First-principles data

Au3Ge in P63/mmc by r2SCAN-L (remark: doubtful: it includes the strain energy of another functional's geometry) → formation energy 0.16 eV per atom
AgLiCs$_2$Br$_4$ in No. 99 by rVV10 → hole mass (harmonic mean over directions) 1.054 m_e
La2Pd4Ge3As in P4mm, neutral Ge vacancy (site 3 of 3), 30-atom cell by r2SCAN meta-GGA → mean outward shift of the defect site's first shell of neighbours -0.025 Å, largest shift of a host atom 0.170 Å
InSbS$_2$ in No. 8 by RS-DDH → calculated band gap 0.72 eV
RuCoGa2 in Fm-3m, (110) surface, 6.2 Å film by r2SCAN meta-GGA → density of states within about 0.2 eV of the Fermi level 0.530 states/eV per atom, spin polarisation near the Fermi level -6.06 %, largest spin moment on one atom 1.622 μB
SnZr$_2$ in No. 129, (100) surface, 6.1 Å film by r2SCAN meta-GGA → mean distance to the nearest neighbour 2.926 Å, distance between the film's outermost nuclei 4.381 Å, shortest distance between two atoms 2.824 Å
HfBa$_2$S$_2$Se$_2$ in No. 139, (100) surface, 7.4 Å film by HSE06 hybrid DFT → ionization energy 4.65 eV
TeO2 in C2/c, Fe substituting for Te, 1 in 8 by r2SCAN+rVV10 → mean distance from the doped site to its 4 nearest neighbours 1.852 Å, change in volume per atom -2.620 %
Cu$_8$Au$_2$Ge in No. 12, (110) surface, 9.6 Å film by MS-B86bl → work function 4.46 eV
Ni$_2$Se$_3$ in No. 167, (10-11) surface, 7.5 Å film by HISS (remark: doubtful: it includes the strain energy of another functional's geometry) → surface energy 0.58 J/m²
Al$_2$PtCa in No. 160, Hf$_{Ca}$ center, 1 in 8 by DFT (PBEsol) → density of states within about 0.4 eV of the Fermi level 0.430 states/eV per atom
Al$_2$Mo$_5$Ti in No. 115, neutral Ti$_{Al}$ center, 32-atom cell, from the pure elements by DFT (PBEsol) → formation energy 0.65 eV
MoTiSe$_4$ in No. 12 by rVV10 → density of states within about 0.4 eV of the Fermi level 0.656 states/eV per atom
PtSn$_2$Zr$_2$S$_{10}$ in No. 164, In$_{Zr}$ center, 1 in 6 by r2SCAN+D3(BJ) (remark: doubtful) → calculated widest gap near the Fermi level 0.504 eV
AgP3O8 in C2/m, (110) surface, 12.3 Å film by HSE06 hybrid DFT → electron affinity 3.19 eV
PdAuIn2 in P4/mmm, (110) surface, 4.7 Å film by HSE06 hybrid DFT (remark: doubtful: the k-mesh, or the interpolation on it, may be too coarse) → density of states within about 0.2 eV of the Fermi level 0.222 states/eV per atom
Ti3Cu4Si4 in Immm by DFT (PBEsol) → formation energy -0.50 eV per atom
Ni$_7$Nb$_2$ in No. 12, (001) surface, 5.9 Å film by HSE06 hybrid DFT → calculated band gap 0.00 eV
Ga$_2$Zn$_2$Ca$_2$Ba in No. 166, (11-20) surface, 9.1 Å film by HSE06 hybrid DFT → work function 3.12 eV
RuIrO4 in I41md, (110) surface, 8.9 Å film by r2SCAN meta-GGA → surface energy 2.16 J/m²
Ru$_3$Ge$_7$ in No. 229 by HSE06 hybrid DFT → density of states within about 0.4 eV of the Fermi level 0.336 states/eV per atom
Mg$_6$Hg$_3$SeS$_5$Te$_3$ in No. 157 by HSE06 hybrid DFT → hole mass (harmonic mean over directions) 0.272 m_e, energy of mixing from HgMg2Se2Te and HgMg2S2Te in the P3m1 structure -1.458 meV/atom
NbHfLaN$_3$ in No. 11, neutral Hf$_{Nb}$ center, 24-atom cell, from the pure elements by HSE06 hybrid DFT (remark: doubtful: it includes the strain energy of another functional's geometry) → formation energy -0.67 eV
Ni$_3$CoFe in No. 63 by DFT (PBEsol) → longitudinal speed of sound in a polycrystal 6.447 km/s, transverse speed of sound in a polycrystal 3.520 km/s, elastic Debye temperature 532.9 K